At the optB88-vdW level, a neutral tantalum-on-arsenic antisite defect (TaAs) in TaSiAs [P4/nmm] (24-atom cell, from the pure elements) (remark: doubtful: it includes the strain energy of another functional's geometry) shows a defect formation energy of 3.07 eV.
At the PET-OMat-S+D3(BJ) (machine-learned potential) level, a neutral vacancy on the hafnium sublattice (VHf) (next to 6 S) in Hf3S4Se2 [P-3m1] (36-atom cell, from the pure elements) shows a defect formation energy of 9.17 eV.
According to PBE, a neutral indium interstitial (In_i) in In3GaO6 [R3] (40-atom cell, from the pure elements) (remark: doubtful) has a defect formation energy of 4.92 eV.
According to PBE, a neutral calcium interstitial (Ca_i) in CaCd3 [Pm-3m] (32-atom cell, Cd-rich) (remark: doubtful: it includes the strain energy of another functional's geometry) has a defect formation energy of 0.02 eV.
At the PBE+D4 level, the neutral vacancy (VTe) in trigonal tellurium [P3_121] (27-atom cell, from the pure elements) (remark: doubtful: it includes the strain energy of another functional's geometry) shows a defect formation energy of 0.75 eV. In the lab, Te (P3121) shows a vacancy formation energy of 0.8 eV (single crystal, approximate, from quenched-in acceptor concentration attributed to vacancies, quenching).
According to MACE-MPA-0 (machine-learned potential), a neutral vacancy on the aluminum sublattice (VAl) (site 2 of 2) in GaAl3N4 [C222] (under -2.4% of biaxial strain in the (110) plane ({100} on the underlying cubic axes), 32-atom cell, from the pure elements) (remark: doubtful: the cell, or its vacuum, may be too small for this result) has a defect formation energy of 8.24 eV.
According to r2SCAN, a neutral vacancy on the hafnium sublattice (VHf) in hafnium(IV) nitride (Hf3N4) [I-43d] (28-atom cell, N-rich) has a defect formation energy of 9.15 eV.
According to r2SCAN, a neutral vacancy on the carbon sublattice (VC) in Na2PdC2 [P-3m1] (30-atom cell, from the pure elements) (remark: doubtful) has a defect formation energy of 3.59 eV.
According to r2SCAN, a neutral vacancy on the oxygen sublattice (VO) in Sc2CO [R-3m] (28-atom cell, from the pure elements) has a defect formation energy of 6.92 eV.
According to PET-OMat-S (machine-learned potential), a neutral vacancy on the indium sublattice (VIn) (site 1 of 3) in BiIn3O6 [R3] (30-atom cell, from the pure elements) has a defect formation energy of 5.39 eV.
According to LAK, a neutral vacancy on the oxygen sublattice (VO) (site 1 of 5) in MgLa2GeO6 [Pmm2] (30-atom cell, from the pure elements) (remark: doubtful: it includes the strain energy of another functional's geometry) has a defect formation energy of 4.21 eV.
At the PET-OMat-S (machine-learned potential) level, a neutral vacancy on the tellurium sublattice (VTe) (site 1 of 3) in Sb4SeTe5 [P-1] (30-atom cell, from the pure elements) (remark: doubtful: it includes the strain energy of another functional's geometry) shows a defect formation energy of 1.13 eV.
At the PET-OMat-S (machine-learned potential) level, a neutral H interstitial in Cr2CGe MAX phase [P63/mmc] (32-atom cell, from the pure elements) shows a defect formation energy of 1.18 eV.
At the PBEsol level, a neutral As-on-Sb antisite in Ga4PAs2Sb [Pmm2] (32-atom cell, from the pure elements) shows a defect formation energy of -0.56 eV.
According to PBE+D3(BJ), a neutral gallium interstitial (Ga_i) in In3GaSe3S [P3m1] (32-atom cell, from the pure elements) has a defect formation energy of 1.28 eV.
At the PET-OMat-S (machine-learned potential) level, a neutral magnesium interstitial (Mg_i) in MgCdZn2O4 [Pm] (32-atom cell, from the pure elements) shows a defect formation energy of -0.99 eV.
According to vdW-DF-cx, a neutral gold-on-copper antisite defect (AuCu) in L12 Cu3Au [Pm-3m] (32-atom cell, Cu-rich) (remark: doubtful: it includes the strain energy of another functional's geometry) has a defect formation energy of 0.30 eV.
According to PBE, a neutral H interstitial in Sr2NiTeO6 [I4/m] (30-atom cell, from the pure elements) has a defect formation energy of 0.21 eV.
According to r2SCAN, a neutral vacancy on the germanium sublattice (VGe) in argutite (germanium dioxide) (24-atom cell, Ge-rich) has a defect formation energy of 12.30 eV.
At the SevenNet-0 (machine-learned potential) level, a neutral vacancy on the tungsten sublattice (VW) in tungsten monoboride (WB) [C2/c] (32-atom cell, B-rich) shows a defect formation energy of 0.09 eV.
At the LDA level, a neutral phosphorus-on-aluminum antisite defect (PAl) (next to 4 As) in Al4PAs3 [Pmm2] (32-atom cell, from the pure elements) (remark: doubtful: it includes the strain energy of another functional's geometry) shows a defect formation energy of 2.71 eV.
At the LDA level, a neutral As vacancy (site 4 of 4) in Ga5As4Sb [Cm] (30-atom cell, from the pure elements) (remark: doubtful: it includes the strain energy of another functional's geometry) shows a defect formation energy of 3.07 eV.
At the PET-OMat-S (machine-learned potential) level, a neutral vacancy on the germanium sublattice (VGe) (site 2 of 2) in Ge3Si3N8 [C2] (28-atom cell, from the pure elements) shows a defect formation energy of 7.78 eV.
At the r2SCAN+D3(BJ)-ATM level, a neutral vacancy on the tantalum sublattice (VTa) (site 1 of 2) in Ta2WMoP4 [Amm2] (24-atom cell, from the pure elements) (remark: doubtful: it includes the strain energy of another functional's geometry) shows a defect formation energy of 3.70 eV.